First-principles data

[r2SCAN+rVV10 shifted to the HSE06 gap] Na(NH3)2NH2 in C2221: direct absorption edge (α = 1 μm⁻¹) = 4.13 eV, computed offset of the absorption onset above the band gap = 0.08 eV, direct absorption edge (α = 10 μm⁻¹) = 6.68 eV, direct contribution to the absorption coefficient at 589 nm = 0.00 per μm, ideal solar cell efficiency for a 0.5 μm thick absorber with direct absorption only = 0.0 %
[r2SCAN+U shifted to the HSE06 gap] SrCo2(PO4)2 in P-1, No. 2: direct absorption edge (α = 1 μm⁻¹) = 4.77 eV, computed offset of the absorption onset above the band gap = 0.27 eV, direct absorption edge (α = 10 μm⁻¹) = 6.07 eV, direct contribution to the absorption coefficient at 589 nm = 0.00 per μm, ideal solar cell efficiency for a 0.5 μm thick absorber with direct absorption only = 0.0 %
[r2SCAN shifted to the HSE06 gap] BaScNpO6 in P-31c: direct absorption edge (α = 1 μm⁻¹) = 3.22 eV, computed offset of the absorption onset above the band gap = 0.10 eV, direct absorption edge (α = 10 μm⁻¹) = 4.11 eV, direct contribution to the absorption coefficient at 589 nm = 0.00 per μm, ideal solar cell efficiency for a 0.5 μm thick absorber with direct absorption only = 2.3 %
[r2SCAN+rVV10 shifted to the HSE06 gap] PbYGaCl6 in P4_2nm, No. 102: direct absorption edge (α = 1 μm⁻¹) = 4.17 eV, computed offset of the absorption onset above the band gap = 0.13 eV, direct absorption edge (α = 10 μm⁻¹) = 4.46 eV, direct contribution to the absorption coefficient at 589 nm = 0.00 per μm, ideal solar cell efficiency for a 0.5 μm thick absorber with direct absorption only = 0.0 %
[r2SCAN shifted to the HSE06 gap] BaZrWO6 in P-31c, No. 163: direct absorption edge (α = 1 μm⁻¹) = 5.21 eV, computed offset of the absorption onset above the band gap = 0.29 eV, direct absorption edge (α = 10 μm⁻¹) = 5.39 eV, direct contribution to the absorption coefficient at 589 nm = 0.00 per μm, ideal solar cell efficiency for a 0.5 μm thick absorber with direct absorption only = 0.0 %
[r2SCAN shifted to the HSE06 gap] K3(AsF6)Cl2 in C2/m, No. 12: direct absorption edge (α = 1 μm⁻¹) = 5.27 eV, computed offset of the absorption onset above the band gap = 0.26 eV, direct absorption edge (α = 10 μm⁻¹) = 8.35 eV, direct contribution to the absorption coefficient at 589 nm = 0.00 per μm, ideal solar cell efficiency for a 0.5 μm thick absorber with direct absorption only = 0.0 %
[r2SCAN+rVV10 shifted to the HSE06 gap] CsCuPS3 in P2_1/c, No. 14: direct absorption edge (α = 1 μm⁻¹) = 3.52 eV, computed offset of the absorption onset above the band gap = 0.21 eV, direct absorption edge (α = 10 μm⁻¹) = 4.14 eV, direct contribution to the absorption coefficient at 589 nm = 0.00 per μm, ideal solar cell efficiency for a 0.5 μm thick absorber with direct absorption only = 1.2 %
[r2SCAN shifted to the HSE06 gap] Zn2AsPO7 in Cm: direct absorption edge (α = 1 μm⁻¹) = 5.58 eV, computed offset of the absorption onset above the band gap = 0.84 eV, direct absorption edge (α = 10 μm⁻¹) = 6.47 eV, direct contribution to the absorption coefficient at 589 nm = 0.00 per μm, ideal solar cell efficiency for a 0.5 μm thick absorber with direct absorption only = 0.0 %
[r2SCAN+rVV10 shifted to the HSE06 gap] RaSr4Se5 in C2/m, No. 12: direct absorption edge (α = 1 μm⁻¹) = 3.47 eV, computed offset of the absorption onset above the band gap = 0.46 eV, direct absorption edge (α = 10 μm⁻¹) = 3.71 eV, direct contribution to the absorption coefficient at 589 nm = 0.00 per μm, ideal solar cell efficiency for a 0.5 μm thick absorber with direct absorption only = 1.2 %
[r2SCAN+rVV10 shifted to the HSE06 gap] Na2LiAsBr6 in R3, No. 146: direct absorption edge (α = 1 μm⁻¹) = 4.08 eV, computed offset of the absorption onset above the band gap = 0.07 eV, direct absorption edge (α = 10 μm⁻¹) = 4.08 eV, direct contribution to the absorption coefficient at 589 nm = 0.00 per μm, ideal solar cell efficiency for a 0.5 μm thick absorber with direct absorption only = 0.0 %
[r2SCAN+U+rVV10 shifted to the HSE06 gap] nchwaningite (Mn2SiO3(OH)2·H2O): direct absorption edge (α = 1 μm⁻¹) = 4.99 eV, computed offset of the absorption onset above the band gap = 0.93 eV, direct absorption edge (α = 10 μm⁻¹) = 6.26 eV, direct contribution to the absorption coefficient at 589 nm = 0.00 per μm, ideal solar cell efficiency for a 0.5 μm thick absorber with direct absorption only = 0.0 %
[r2SCAN shifted to the HSE06 gap] ZnH2C4O4 in C2/c: direct absorption edge (α = 1 μm⁻¹) = 4.74 eV, computed offset of the absorption onset above the band gap = 0.05 eV, direct absorption edge (α = 10 μm⁻¹) = 4.98 eV, direct contribution to the absorption coefficient at 589 nm = 0.00 per μm, ideal solar cell efficiency for a 0.5 μm thick absorber with direct absorption only = 0.0 %
[r2SCAN shifted to the HSE06 gap+SOC] SrGa2I8 in C2/m: direct absorption edge (α = 1 μm⁻¹) = 3.13 eV, computed offset of the absorption onset above the band gap = 0.12 eV, direct absorption edge (α = 10 μm⁻¹) = 3.67 eV, direct contribution to the absorption coefficient at 589 nm = 0.00 per μm, ideal solar cell efficiency for a 0.5 μm thick absorber with direct absorption only = 3.2 %
[r2SCAN+rVV10 shifted to the HSE06 gap] BaHBr in P4/nmm: direct absorption edge (α = 1 μm⁻¹) = 5.08 eV, computed offset of the absorption onset above the band gap = 0.98 eV, direct absorption edge (α = 10 μm⁻¹) = 5.72 eV, direct contribution to the absorption coefficient at 589 nm = 0.00 per μm, ideal solar cell efficiency for a 0.5 μm thick absorber with direct absorption only = 0.0 %
[r2SCAN+U shifted to the HSE06 gap] GeV2O4F2 in Pnma, No. 62: direct absorption edge (α = 1 μm⁻¹) = 3.23 eV, computed offset of the absorption onset above the band gap = 0.09 eV, direct absorption edge (α = 10 μm⁻¹) = 3.50 eV, direct contribution to the absorption coefficient at 589 nm = 0.00 per μm, ideal solar cell efficiency for a 0.5 μm thick absorber with direct absorption only = 2.6 %
[r2SCAN shifted to the HSE06 gap] PbCd(SeO4)2 in R-3, No. 148: direct absorption edge (α = 1 μm⁻¹) = 5.42 eV, computed offset of the absorption onset above the band gap = 0.35 eV, direct absorption edge (α = 10 μm⁻¹) = 5.95 eV, direct contribution to the absorption coefficient at 589 nm = 0.00 per μm, ideal solar cell efficiency for a 0.5 μm thick absorber with direct absorption only = 0.0 %